Calculated properties

r2SCAN meta-GGA predicts that Zr2CuAs2 (space group P63/mmc) has a ΔE_f of -0.92 eV atom⁻¹.